Simulation summary

crystal & symmetry & method & result \\
\hline
LiAg$_{2}$Cu$_{2}$ & Cmcm, no. 63 & r²SCAN+SOC & density of states within about 0.4 eV of the Fermi energy 0.259 states/eV per atom \\
HfFePt2 & P4/mmm & DFT-HSE06 & density of states within about 0.4 eV of the Fermi energy 0.366 states/eV per atom; spin polarization P close to the Fermi level -12.43 %; maximum local spin moment 3.180 μ_B \\
WVC2 & P31m & DFT-HSE06 & density of states within about 0.4 eV of the Fermi energy 0.248 states/eV per atom; G$_{H}$ 148.0 GPa; Young's modulus E in the Hill approximation 383.8 GPa; elastic stiffness c11 505.4 GPa; elastic stiffness c12 229.8 GPa; elastic stiffness c13 172.8 GPa \\
PdPt$_{2}$Te$_{3}$Se$_{3}$ & R3, no. 146 & vdW-DF-cx & density of states within about 0.4 eV of the Fermi energy 0.393 states/eV per atom \\